In2TiF6 (space group C2/m, monoclinic), (010) slab, 3.8 Å film / GGA-PBEsol / ionization energy: 6.80 eV
CuIn (space group I4/m, tetragonal), (100) slab, 4.7 Å film / GGA-PBEsol / density of states N(E) averaged over approximately EF ± 0.2 eV: 0.533 states/eV per atom
Ti2VC (space group P63/mmc, hexagonal), Vac_{C}×, 32-atom cell, from the pure elements / PET-MAD-S 1.6 (machine-learned potential) / E_form: 2.29 eV
LaRhNiSnSb (space group P4/nmm, tetragonal), (100) slab, 8.8 Å film / HSE12s+SOC / computed E_gap: 0.00 eV
ZrSn4S7Se3 (space group P3m1, trigonal), As_{Se} (site 1 of 3), 1 in 9 / vdW-DF-cx (remark: doubtful) / net spin magnetic moment per cell: 0.005 μ_B / largest single-site spin moment (m_max): 0.001 μ_B
Sr2Ag (space group C2/m), (001) surface, 7.5 Å film / PET-OMat-S (machine-learned potential) / surface energy: 0.29 J/m²
CoNi2Al2, (10-11) surface slab, about 9 Å thick (on the ordered crystal's own axes), with Cu for the outermost Al / r²SCAN (remark: doubtful) / E_vac − EF: 4.45 eV
ZrRhCuIn (space group F-43m, cubic) / r²SCAN / lattice parameter a: 6.450 Å / D_calc: 9.220 g/cm3 / average distance from each atom to its closest neighbor: 2.793 Å / shortest interatomic distance d_min: 2.793 Å
CuAgCl8 (space group C2) / rev-vdW-DF2 / density of states N(E) averaged over approximately EF ± 0.4 eV: 0.434 states/eV per atom
MnFeAl (space group P4/nmm, tetragonal), (100) slab, 5.6 Å film / GGA-PBEsol / E_vac − EF: 3.88 eV
Ca2Ni2Ge, (100) film, about 9 Å thick (on the ordered crystal's own axes) / GGA-PBEsol (remark: doubtful) / density of states N(E) averaged over approximately EF ± 0.2 eV: 0.622 states/eV per atom
Au6Zn8Ga (space group R-3, rhombohedral), (10-11) slab, 11.9 Å film / r2SCAN+SOC (remark: doubtful: the cells may differ in a second way, such as a distortion that only some of them made, so their differences needn't come from the stated change) / E_vac − EF: 4.64 eV
Ba2CaB2Se6 (space group C2/m, monoclinic) / PET-OMAD-S (machine-learned potential) / formation energy: -1.13 eV atom⁻¹
Ti3Cu4In (space group P4/mmm, tetragonal), V_{In}×, 32-atom cell / r²SCAN / density of states N(E) averaged over approximately EF ± 0.4 eV: 0.718 states/eV per atom / electron spin polarization in an energy window around EF: 13.85 % / net spin magnetic moment per cell: 9.544 μ_B / largest single-site spin moment (m_max): 1.001 μ_B
Zr2Co2Sn (space group P4/mbm, tetragonal), (100) slab, 14.2 Å film / HSEsol / E_vac − EF: 3.30 eV
Sr3BiO6 (space group R-3, rhombohedral) / GGA-PBEsol / stiffness matrix element C33: 106.4 GPa / stiffness matrix element C44: 30.72 GPa / Poisson's ratio νH in the Hill approximation: 0.309
HfPt4S4Se6 (space group C2/m, monoclinic), free-standing 2D crystal, 1 layer / HSE06+D3(BJ) / E_vac − E_CBM: 4.35 eV
hcp Au (space group P63/mmc), Zn substituting for Au, 1 in 36 / r²SCAN / average bond length at the dopant site (12 nearest neighbors): 2.872 Å / relative change in mean atomic volume: -0.657 %
Ag2SiSTe2 (space group Cmc21, orthorhombic) / HSE / computed E_gap: 1.39 eV
MgPtIn (space group F-43m, cubic), (110) slab, 6.7 Å film / HSE / computed E_gap: 0.00 eV
YPd3Al2 (space group P63/mmc, hexagonal), Zn_{Pd} (4-fold site), 1 in 24 / HSE12 / density of states N(E) averaged over approximately EF ± 0.4 eV: 0.326 states/eV per atom
RuSe2 (space group C2/m, monoclinic), free-standing 2D crystal, 3 layers / HSE06+D3 / average distance from each atom to its closest neighbor: 2.389 Å / height difference Δz between the highest and lowest atoms: 15.37 Å / average interlayer spacing: 6.035 Å
LuBiO2 (space group R-3m), (11-20) surface, 6.8 Å film / r2SCAN+D3(BJ) (remark: doubtful: it includes the strain energy of another functional's geometry) / surface energy: 1.19 J/m²
PdCu4 (space group C2/m), neutral Pd vacancy, 30-atom cell, Pd-rich / optPBE-vdW (remark: doubtful: it includes the strain energy of another functional's geometry) / E_form: 1.00 eV
NbBr2I2 (space group Immm), Te substituting for I (site 1 of 2), 1 in 16 / LDA / computed ε(lowest unoccupied) − ε(highest occupied): 0.180 eV
NiAg2Cu4 (space group R3m, rhombohedral) / r2SCAN+rVV10 / computed E_gap: 0.00 eV
MnRhCl6 (space group C2), sheet, 1 layer / MS-PBEl / E_vac − E_CBM: 5.98 eV
Ti3MoC4 (space group R-3m, rhombohedral), Ti_{Mo}×, 32-atom cell / r²SCAN / density of states N(E) averaged over approximately EF ± 0.4 eV: 0.246 states/eV per atom
YSn3, (111) surface slab, about 11 Å thick, with Pb for the outermost Sn / r²SCAN / E_vac − EF: 3.71 eV
Ba2AuN2 (space group C2/c, monoclinic), (010) slab, 4.3 Å film / HSE / E_vac − E_CBM: 1.47 eV
Hf2CoNiSi2 (space group R3m, rhombohedral), V_{Co}×, 24-atom cell, from the pure elements / GGA-PBEsol / E_form: 0.49 eV
Sc2ZrZn (space group P4/mmm, tetragonal) / HISS / density of states N(E) averaged over approximately EF ± 0.2 eV: 0.682 states/eV per atom